Calculated properties

formula  symmetry  case  theory  remark  result
clean Mo(110)  -  band of the antisymmetric stretch of H bonded to Mo and Si (mixed with the symmetric stretch of H bonded to Mo and Si; 2 modes per cell) at the reacting site after the step SiH3(NiPr2) → SiH3* + NiPr2*, 1.1 nm² cell  r2SCAN+rVV10  the product may have lower forms  share of the named motion in the band 59 %
lanthanum- and yttrium-doped Pca2_1 HfO2 with the two dopants on 3.12% and 3.12% of the cation sites respectively and 1.56% of the O sites vacant for charge compensation  -  stress-free, one quasi-random Hf30LaYO63 cell, uniform polarization reversal through the tetragonal structure  DFT-PBEsol  the same calculation in r2SCAN+rVV10 missed its lab check; the tetragonal structure is distorted; real films switch at far lower fields  intrinsic coercive field from the path's steepest slope (forward) 16.3 MV/cm; intrinsic coercive field from the path's steepest slope (backward) 12.6 MV/cm
cleavage of SiH3Cl* into SiH2Cl* and H* on NiSi(111) with Ni/Si termination and 1.9 preadsorbed EtCp per nm²  -  1.54 nm² cell  harmonic transition-state theory on rev-vdW-DF2  this method missed its lab check on clean surfaces' barriers; an adsorbed state may be short-lived; no saddle, as the path falls straight to the products  log10 of the forward rate constant in s⁻¹ (200 °C) 10.8; log10 of the forward rate constant in s⁻¹ (300 °C) 11.0; log10 of the forward rate constant in s⁻¹ (400 °C) 11.2
silicon  -  Te_Si-Te_Si, charge +1, spin 1/2, about C3v symmetry, nucleus: Si with 3 Si at 2.33 to 2.34 Å and 1 Te at 2.57 Å, with the most spin, mean of 3 alike  PBEsol on HSE06 geometries  probably depends on the cell's size  net spin on the atom (in its Voronoi cell) 0.066 electrons
bulkward diffusion of B at Ni(100) (ferromagnetic)  -  1.8 B atoms/nm², from its most stable site on the surface to that up to 2.15 Å deep  rev-vdW-DF2 + harmonic transition-state theory  not checked against measurements  log10 of the rate constant in s⁻¹ (200 °C) 4.0; log10 of the rate constant in s⁻¹ (300 °C) 5.5; log10 of the rate constant in s⁻¹ (400 °C) 6.6
non-crystalline Ga-Zn oxide of metal composition Ga:Zn = 1:5  -  Zn atom (bonded to 4 O; 2.67 Å from the defect) at interstitial H (charge +1; as a hydroxyl; nearest metals Zn at 2.6 Å, Zn at 2.6 Å, Zn at 2.7 Å, Zn at 3.1 Å and Ga at 3.4 Å)  LAK on r2SCAN geometries  such values missed their lab check; a learned potential made the glass; includes a lasting rearrangement of the glass  quadrupole coupling C_Q of ⁶⁷Zn 24.9 MHz
C_O in the TiN(001)/a-HfO2/TiN(001) stack  -  8.3 Å from the electrode's outer plane at interface 1, in the amorphous HfO2, at a site bonded to 3 Hf, 8.6×10¹³ per cm²  LAK  one site in one model; includes a wider rearrangement of the stack; a lone defect's would differ; not checked against measurements  formation energy at the electrode's Fermi level (against graphite and O2 molecules) 6.12 eV
Ru2Al3  I4/mmm  Co migration by the vacancy mechanism, on Al's site, paired with a vacancy of Al  RPBE on r2SCAN geometries  the same calculation in r2SCAN missed its lab check; an upper bound  activation energy of diffusion at a fixed vacancy concentration 0.71 eV
magnesium oxide  -  Re_Mg center, net spin 1 μB at charge 0 and 0 μB at charge -1  DFT (r2SCAN)  such values missed their lab check  emission width at 0 K (hole capture at charge -1) 0.68 eV
antipolar orthorhombic (Pbca) HfO2 doped with 6.25 cat.% Nd, charge-compensated by oxygen vacancies on 1.56% of the O sites  -  clamped to the polar phase's (001) plane at -2% biaxial strain, in its own lowest orientation, one quasi-random Hf30Nd2O63 cell  DFT-PBEsol  not checked against measurements  energy relative to the polar Pca21 film -38.5 meV per formula unit
amorphous La2Si2O7  -  reaction Si-O + CH3OH → Si-OCH3 + H-O of one molecule with one Si-O bond, at one 1.63 Å bond picked for a low transition state and for a low product, with the attacked Si bonded to 4 O, and the leaving O to 1 Si and 2 La at angles of 100° and 130° to the bond  r2SCAN on r2SCAN+rVV10 geometries  not checked against measurements; a learned potential made the glass; other bonds change too; the search is unsure in glasses with a metal; includes a lasting rearrangement of the glass  energy of the molecule beside the bond before it reacts (relative to the free gas and the empty glass) 0.24 eV
zinc oxide  -  Ag_Zn-N_O, charge 0, spin 1, about C1 symmetry, nucleus: O with 3 Zn at 1.94 to 1.95 Å and 1 Ag at 2.23 Å, 3.46 Å from the atom with the most spin  hybrid DFT (HSE06)  the ground state is unsure  principal ¹⁷O hyperfine value (smallest in size) -1.65 MHz; principal ¹⁷O hyperfine value (middle in size) -3.77 MHz; principal ¹⁷O hyperfine value (largest in size) -16.8 MHz; core-polarization part of the isotropic ¹⁷O hyperfine coupling 4.63 MHz
antiferrodistortive strontium titanate  -  Tc_Ti center, charge +2, spin 1/2, about C1 symmetry, nucleus: O with 1 Tc at 1.87 Å, 1 Ti at 2.13 Å and 2 Sr at 2.73 to 2.75 Å, 1.87 Å from the atom with the most spin  hybrid DFT (HSE06)  some of the distortion may be the host's own  principal ¹⁷O hyperfine value (smallest in size) 9.70 MHz; principal ¹⁷O hyperfine value (middle in size) 11.0 MHz; principal ¹⁷O hyperfine value (largest in size) -40.4 MHz; core-polarization part of the isotropic ¹⁷O hyperfine coupling 12.9 MHz
gaseous Ta(NtBu)F  -  name: (tert-butylimido)fluorotantalum  binary-encounter-Bethe (BEB) theory on G0W0 levels//ωB97X-D3(BJ)  not checked against measurements; spin-contaminated  electron-impact ionization rate coefficient (Maxwellian electrons, kT = 2 eV) 1.2e-15 m³/s; electron-impact ionization rate coefficient (Maxwellian electrons, kT = 3 eV) 6.8e-15 m³/s; electron-impact ionization rate coefficient (Maxwellian electrons, kT = 5 eV) 3.5e-14 m³/s; electron-impact ionization rate coefficient (Maxwellian electrons, kT = 10 eV) 1.6e-13 m³/s
NH2NH adsorbed on Rh(111) precovered with 1.9 (Cp) per nm²  -  1.57 nm² cell  optB88-vdW//rev-vdW-DF2  the same calculation in rev-vdW-DF2 missed its lab check on clean surfaces; the clean surface's cell may differ in width  change in adsorption energy from the clean surface (positive if weaker) 0.31 eV
amorphous In-Ga-Zn-O (In:Ga:Zn = 1:1:4)  -  O atom (bonded to 2 Ga and 1 Zn; 3.82 Å from the defect) at an O vacancy with one H 4.2 Å away (charge -1; as H on metal; the missing O was bonded to 1 In and 3 Zn; the metals nearest to the vacant site are Ga at 1.5 Å, In at 1.8 Å, Zn at 2.5 Å, Zn at 2.6 Å and Zn at 3.3 Å)  LAK on r2SCAN geometries  such values missed their lab check; a learned potential made the glass; metals trap two of the electrons, and in HSE06 such forms are almost never as stable as charge +1  quadrupole coupling C_Q of ¹⁷O 4.95 MHz
an O vacancy near the interface of HfO2 on Ga-terminated GaAs(001)  -  4.4 Å into the amorphous HfO2 from interface 2, the lower cation-terminated (001) face of GaAs against HfO2, at a site bonded to 3 Hf, Fermi level at the VBM of GaAs, against O2 molecules  DFT (r2SCAN)  one site in one model; a lower structure may be missing; not checked against measurements  formation energy (charge +2) 3.80 eV
zinc telluride  -  Pd_i center  r2SCAN+rVV10 with HSE06 band edges  a lower state may be missing; spin-orbit coupling matters here, and is left out; less sure for a partly filled d or f shell  transition level above valence band (+1/0) 0.19 eV; transition level below conduction band (+1/0) 2.13 eV
zinc-blende SiGe  -  O_i-O_i, an ordered alloy, charge 0, Cs symmetry, atom: one of the defect's two O, with 1 Si and 1 Ge as neighbours  DFT (r2SCAN)  -  single-atom (Einstein) wavenumber (stiffest axis, with all other atoms held) 868 cm-1; single-atom (Einstein) wavenumber (middle axis, with all other atoms held) 422 cm-1; single-atom (Einstein) wavenumber (softest axis, with all other atoms held) 186 cm-1
MgAl2O4 (amorphous)  -  one N2 molecule, at one cell's bottleneck, in a ring of 4 Al, 1 Mg and 5 O atoms, centred 1.09 Å from the nearest atom of the undisturbed glass, closest contact N to Mg 2.26 Å  PBE0-D3(BJ) on r2SCAN+rVV10 geometries  not checked against measurements; a learned potential made the glass; bonds of the glass change; a lower path may be missing  barrier to permeation (highest point of the easiest path through the glass, relative to the free gas) 4.51 eV; barrier to diffusion (highest point of the easiest path through the glass, relative to the lowest site) 2.61 eV
gaseous Ga(OH)(Me-amd)2  -  name: bis(N,N'-dimethylacetamidinato)(hydroxo)gallium  binary-encounter-Bethe (BEB) theory on G0W0 levels//ωB97X-D3(BJ)  not checked against measurements  total electron-impact ionization cross section at 8 eV 0.0778 Å²; total electron-impact ionization cross section at 10 eV 0.897 Å²; total electron-impact ionization cross section at 12 eV 2.43 Å²; total electron-impact ionization cross section at 15 eV 5.78 Å²; total electron-impact ionization cross section at 20 eV 13.6 Å²; total electron-impact ionization cross section at 30 eV 25.0 Å²
complex of one oxygen vacancy and 2 fluorine atoms near the interface of SiO2 on GaN(1-100)  -  0.7 Å into the amorphous SiO2 from interface 1  TASK  one site in one model; shallow levels aren't counted  stable charge with the Fermi level at the VBM of GaN 1 e; stable charge with the Fermi level at the CBM of GaN 0.00 e
zinc-blende cadmium sulfide  F-43m, No. 216  Ni_i center  r2SCAN with HSE06 band edges  a lower state may be missing; less sure for a partly filled d or f shell  transition level above valence band (+2/+1) 0.75 eV; transition level below conduction band (+2/+1) 1.36 eV; transition level above valence band (+1/0) 1.85 eV; transition level below conduction band (+1/0) 0.26 eV
clean Cu(110)  -  ordered monolayer of the thiol C6H6S (R-SH → RS* + ½ H2, R = phenyl), 3.72 molecules per nm², 1 per cell  rev-vdW-DF2  without the metal adatoms that real thiolates bind  mean number of bonds to the surface 2 per molecule; mean bond length from the molecule's S to the surface's Cu 2.26 Å
monoclinic hafnium oxide  -  La_Hf-Cu_i, net spin 1 μB at charge +1 and 0 μB at charge 0  DD-r2SCAN  one vibration describes it poorly; the host also self-traps holes; such values missed their lab check  emission width at 0 K (hole capture at charge 0) 0.47 eV
perovskite BaZrO3 with 1 Al_Zr and 1 Ta_Zr substitutions in 8 formula units  -  lowest arrangement found, stress-free, space group P4/m, pseudocubic axes a ≤ b ≤ c  DFT (LDA)  not checked against measurements; its symmetry isn't settled  lattice constant a 4.100 Å; lattice constant b 4.100 Å; lattice constant c 4.105 Å; volume per formula unit 69.00 Å³; mean bond angle at the anions that join octahedra 177.2 degrees
hydroxylated α-cristobalite SiO2(101) (single silanols, 4.9 OH/nm²)  -  reaction O-H* + ZnMe2 → O-ZnMe* + CH4 (first ligand exchange), 1.63 nm² cell  transition-state theory on HSE06-D3(BJ)//r2SCAN+rVV10  r2SCAN+rVV10 missed its lab check on barriers  log10 of the rate constant of crossing the barrier in s⁻¹ (from the adsorbed state, 300 °C) 7.5; log10 of the rate constant of crossing the barrier in s⁻¹ (from the adsorbed state, 400 °C) 8.2
iridium monosilicide  Pnma, No. 62  Ru diffusion by exchange with a vacancy, on Ir's site, paired with a vacancy of Ir, axes b < a < c  optB86b-vdW on r2SCAN geometries  not checked against measurements; an upper bound; activation energies built on it missed their lab check  migration barrier (within the (100) plane) 2.59 eV; upper bound on the migration barrier (in all three dimensions) 2.90 eV; top of the highest hop in which the guest moves (above the lowest guest-vacancy pair) 2.52 eV
cubic rocksalt (B1) GaN with magnesium and molybdenum substituting 12.5% and 4.17% of the cations, respectively  -  stress-free, one quasi-random Ga40Mg6Mo2N48 cell  DFT-PBEsol  the same calculation in r2SCAN+rVV10 missed its lab check  energy relative to the wurtzite phase 594.7 meV per formula unit
Mn at the coincidence-site interface formed by Ru(0001) and low (α) quartz SiO2(0001) with O termination  -  most stable site, one solute atom per 0.82 nm², matched at 13:4 surface cells, rotated by 13.9°, SiO2 strained by -0.9% and -0.9%  DFT (r2SCAN)  an idealized interface, with no sites tried inside the SiO2  Hirshfeld magnetic moment of the Mn solute 3.00 μB
amorphous Si2N2O with NH2, OH and NH surface densities of 1.7, 3.4 and 3.4 nm⁻², respectively  -  etch step (*NH)2(*O)SiF + HF(g) + H2O(g) → (*NH)(*O)SiF2 + *NH2 + H2O(g) (HF breaking the Si-N back bond, with H2O as the proton's relay), at the Si that starts bonded to F at 1.59, O at 1.64, N at 1.69 and N at 1.71 Å, whose 1.71 Å bond breaks, 1.18 nm² cell  transition-state theory on rev-vdW-DF2//r2SCAN+rVV10  r2SCAN+rVV10 missed its lab check on barriers; a higher saddle may lie on the way; a proton is already shared or passed in the adsorbed state; its edge-sharing tetrahedra may be unusually reactive; one patch of a glass that a learned potential made; one site of one small amorphous model; the surface is metastable, as it has a lower form  log10 of the rate constant of crossing the barrier in s⁻¹ (from the adsorbed state, 25 °C) -8.7; log10 of the rate constant of crossing the barrier in s⁻¹ (from the adsorbed state, 250 °C) 0.1; log10 of the rate constant of crossing the barrier in s⁻¹ (from the adsorbed state, 600 °C) 4.6
reaction SiH3N(CH3)2* → SiH2N(CH3)2* + H* on Si-terminated PtSi(011) (axes b < a < c) precovered with 3.8 N(CH3)2 per nm²  -  1.58 nm² cell  optB88-vdW//rev-vdW-DF2  the same calculation in rev-vdW-DF2 missed its lab check on clean surfaces' barriers  activation barrier from the adsorbed reactant 0.38 eV